Simulation summary

Ti₂NbGe₂ (P4/mbm) by HSE → density of states within about 0.4 eV of the Fermi level 0.386 states/eV per atom
CaEuPBr (P2/m) by r²SCAN → largest spin moment on one atom 6.537 μB, energy of mixing from Eu2PBr and Ca2PBr in the R-3m structure 11.62 meV/atom
Ga₄Al₄TeSe₇ (P3m1), Hg on the Ga site (Hg_Ga) (site 2 of 4), 1 in 16 by DFT-LDA (remark: doubtful) → net spin moment of the cell 0.000 μB, largest spin moment on one atom 0.000 μB
Ca₄AuZn (P4/mmm), neutral interstitial Ar (Arᵢ), 24-atom cell, from the pure elements by GGA-PBEsol → defect formation energy 2.5 eV